Q: What does r²SCAN give for a Ga atom (bonded to 4 O at 1.83 to 1.95 Å) in amorphous In-Ga oxide (In:Ga = 1:2) (defect-free, quenched sample 3) (remark: such values missed their lab check; a learned potential made the glass)?
A: The C_Q(⁷¹Ga) is 22.6 MHz and the quadrupolar asymmetry parameter ηQ is 0.62.

Task: estimate the r²SCAN result for a Ga atom (with a share of the trapped electrons; neighbours O at 1.92, 1.93 and 1.99 Å; nearest metal Ga at 2.53 Å; 1.47 Å from the defect) at an O vacancy (charge 0; the missing O was bonded to 3 Ga; nearest metals Ga at 1.5 Å, Ga at 1.6 Å, Ga at 2.3 Å, Ga at 3.4 Å and Ga at 3.4 Å) in amorphous gallium-zinc oxide (5:1 Ga:Zn) (remark: such values missed their lab check; a learned potential made the glass).
Answer: C_Q(⁷¹Ga) 26.7 MHz and quadrupolar asymmetry parameter ηQ 0.76

Task: estimate the r²SCAN result for a Ga atom (neighbours O at 1.79, 1.85 and 2.00 Å; H at 1.52 Å; nearest metal Ga at 3.18 Å; 1.52 Å from the defect) at an O vacancy holding one H (charge -1; as H on metal; the missing O was bonded to 1 In and 2 Ga; nearest metals Ga at 1.8 Å, In at 2.1 Å, Ga at 2.1 Å, Ga at 3.4 Å and Ga at 3.6 Å) in amorphous In-Ga oxide (In:Ga = 1:5) (remark: such values missed their lab check; a learned potential made the glass; metals trap two of the electrons, and in HSE06 such forms are almost never as stable as charge +1).
Answer: C_Q(⁷¹Ga) 37.9 MHz and quadrupolar asymmetry parameter ηQ 0.85

Task: estimate the LAK on r2SCAN geometries result for a Ga atom (bonded to 4 O; 2.84 Å from the defect) at interstitial H (charge -1; as a hydroxyl; nearest metals Ga at 2.4 Å, Ga at 2.6 Å, Ga at 2.8 Å, Ga at 2.8 Å and Ga at 2.9 Å) in am-Ga2O3 (remark: such values missed their lab check; a learned potential made the glass; metals trap two of the electrons; the sign means little, as η is near 1).
Answer: C_Q(⁷¹Ga) 18.5 MHz

Task: estimate the HSE06 on r2SCAN geometries result for a Ga atom (bonded to 5 O; to 4 O without the defect; 2.98 Å from the defect) at interstitial H (charge -1; as a hydroxyl; nearest metals Ga at 2.4 Å, Ga at 2.4 Å, Ga at 2.6 Å, Ga at 2.9 Å and Ga at 3.0 Å) in amorphous gallium-zinc oxide (2:1 Ga:Zn) (remark: such values missed their lab check; a learned potential made the glass; metals trap two of the electrons; includes a lasting rearrangement of the glass).
Answer: C_Q(⁷¹Ga) -20.7 MHz

Task: estimate the HSE06 on r2SCAN geometries result for a Ga atom (bonded to 5 O; 2.90 Å from the defect) at an O vacancy (charge +2; the missing O was bonded to 2 In and 1 Ga; nearest metals Ga at 2.0 Å, In at 2.3 Å, In at 2.6 Å, Ga at 2.9 Å and Ga at 3.7 Å) in amorphous indium-gallium oxide (2:1 In:Ga) (remark: such values missed their lab check; a learned potential made the glass).
Answer: C_Q(⁷¹Ga) 10.8 MHz

Task: estimate the LAK on r2SCAN geometries result for a Ga atom (bonded to 5 O; 3.35 Å from the defect) at an O vacancy holding one H (charge -1; as H on metal; the missing O was bonded to 2 In and 2 Ga; nearest metals Ga at 1.6 Å, Ga at 1.7 Å, In at 2.5 Å, In at 2.9 Å and In at 3.5 Å) in amorphous In-Ga-Zn-O (In:Ga:Zn = 3:2:1) (remark: such values missed their lab check; a learned potential made the glass; metals trap two of the electrons, and in HSE06 such forms are almost never as stable as charge +1; includes a lasting rearrangement of the glass).
Answer: C_Q(⁷¹Ga) -21.6 MHz

Task: estimate the r²SCAN result for a Ga atom (with a share of the trapped electrons; neighbours O at 1.94, 2.01 and 2.07 Å; nearest metal Zn at 2.46 Å; 1.85 Å from the defect) at an O vacancy holding one H (charge -1; as H on metal; the missing O was bonded to 1 In, 1 Ga and 1 Zn; nearest metals Zn at 1.7 Å, Ga at 1.9 Å, In at 2.6 Å, Ga at 3.0 Å and Ga at 3.4 Å) in amorphous In-Ga-Zn-O (In:Ga:Zn = 1:2:1) (remark: such values missed their lab check; a learned potential made the glass; it may ionize in a larger cell; metals trap two of the electrons, and in HSE06 such forms are almost never as stable as charge +1).
Answer: C_Q(⁷¹Ga) -29.4 MHz and quadrupolar asymmetry parameter ηQ 0.40

Q: What does r²SCAN give for a Ga atom (bonded to 4 O; 3.09 Å from the defect) at an O vacancy with one H 4.0 Å away (charge -1; as H on metal; the missing O was bonded to 2 Ga and 2 Zn; the metals nearest to the vacant site are Ga at 1.3 Å, Zn at 1.8 Å, Zn at 2.1 Å, Zn at 3.2 Å and Zn at 3.4 Å) in amorphous Ga-Zn oxide (Ga:Zn = 1:1) (remark: such values missed their lab check; a learned potential made the glass; metals trap two of the electrons)?
A: The C_Q(⁷¹Ga) is -13.8 MHz and the quadrupolar asymmetry parameter ηQ is 0.41.

Q: What does HSE06 on r2SCAN geometries give for a Ga atom (bonded to 4 O; 3.21 Å from the defect) at an O vacancy holding one H (charge +1; as H on metal; the missing O was bonded to 3 In; nearest metals In at 2.1 Å, In at 2.2 Å, In at 2.6 Å, Ga at 2.7 Å and Ga at 3.2 Å) in amorphous In-Ga-Zn-O (In:Ga:Zn = 2:1:3) (remark: such values missed their lab check; a learned potential made the glass)?
A: The C_Q(⁷¹Ga) is -23.1 MHz.

Q: What does r²SCAN give for a Ga atom (bonded to 4 O at 1.86 to 1.94 Å) in amorphous In-Ga-Zn oxide (In:Ga:Zn = 1:3:2) (defect-free, quenched sample 6) (remark: such values missed their lab check; a learned potential made the glass)?
A: The C_Q(⁷¹Ga) is 25.5 MHz and the quadrupolar asymmetry parameter ηQ is 0.36.

Task: estimate the HSE06 on r2SCAN geometries result for a Ga atom (bonded to 4 O at 1.82 to 1.92 Å) (the higher in coupling of 2 such) in amorphous Ga-Zn oxide (Ga:Zn = 1:2) (defect-free, quenched sample 6) (remark: such values missed their lab check; a learned potential made the glass).
Answer: C_Q(⁷¹Ga) 15.5 MHz